DFT results

compound; system; functional; remark; solute-induced increase in specific grain boundary resistance [fΩ m²]; RA [fΩ m²]; electron reflection coefficient R (mean) [%]; specific Landauer conductance (per unit area) [×10¹⁵ S/m²]
Mo at the Σ5 (310)[001] symmetric tilt grain boundary in bcc W; solute in place of W, solute density per area 6.3 nm⁻²; PBEsol + Landauer transport; "the same calculation in r2SCAN missed its lab check on pure metals' clean boundaries; may not be converged"; -0.040; 0.986; 48.4; 0.4910
Ag substituting for Al at the Σ5 (310)[001] symmetric tilt grain boundary in θ-CuAl2; solute coverage 1.1 atoms/nm²; LAK + Landauer transport; "the same calculation in r2SCAN missed its lab check on pure metals' clean boundaries; may include another fault beside the boundary; may not be converged"; 0.065; 0.589; 34.9; 0.5924
Ni_Al substitution at the Σ3 (111)[1-10] STGB in CsCl-type RuAl; solute coverage 6.49 atoms/nm²; PBEsol + Landauer transport; "the same calculation in r2SCAN missed its lab check on pure metals' clean boundaries; the functionals differ widely on the added resistance; the functionals differ on the solute's moment; may not be converged; its magnetic state is unsure"; 0.26; 1.76; 70.9; 0.4034
Mg at the Σ11 (332)[1-10] symmetric tilt grain boundary in fcc Cu; substituting for Cu, 3.34 solute atoms per nm²; LAK + Landauer transport; "the same calculation in r2SCAN missed its lab check on pure metals' clean boundaries; may not be converged"; -0.001; 0.186; 17.2; 0.9276
H at the Σ7 (321)[-111] symmetric tilt grain boundary in fcc Ir; interstitial, 3.62 solute atoms per nm²; PBEsol + spin-orbit coupling + Landauer transport; "the same calculation in r2SCAN missed its lab check on pure metals' clean boundaries; may not be converged"; -0.037; 0.707; 57.4; 0.8129
Zn_Al substitution at the Σ3 (111)[1-10] STGB in CsCl-type NiAl; solute coverage 3.52 atoms/nm²; r²SCAN + Landauer transport; "this method missed its lab check on pure metals' clean boundaries; the solute hardly binds there; the solute's site lies off the boundary plane; may not be converged"; 0.083; 0.783; 45.8; 0.5850
Ag-doped Σ3 (110) twist grain boundary of bcc Mo; solute in place of Mo, solute density per area 2.37 nm⁻²; r²SCAN + Landauer transport; "this method missed its lab check on pure metals' clean boundaries; may not be converged"; 0.149; 0.909; 51.3; 0.5638
Ni solute at the fcc Rh Σ3 (112)[1-10] STGB; solute in place of Rh, solute density per area 5.65 nm⁻²; PBEsol + Landauer transport; "the same calculation in r2SCAN missed its lab check on pure metals' clean boundaries; the functionals differ widely on the added resistance; what a magnetic solute adds depends strongly on the functional; the functionals differ on the solute's moment; may not be converged; its magnetic state is unsure"; -0.015; 0.371; 46.0; 1.241
Mn on Ti sites of the (131) twin boundary in the C54 polymorph of TiSi₂; solute density 2.74 per nm², axis labels chosen so that a < b < c; r²SCAN + Landauer transport; "this method missed its lab check on pure metals' clean boundaries; the functionals differ widely on the added resistance; what a magnetic solute adds depends strongly on the functional; the functionals differ on the solute's moment; may not be converged"; 0.080; 2.02; 55.7; 0.2761